Computed values

Q: What does scalar-relativistic CCSD(T) give for a free pair of neutral aluminum and chromium atoms (lowest unrestricted SCF solution located) (remark: unlike r2SCAN's)?
A: The net unpaired electron count at an internuclear distance of 0.3 Å is 3.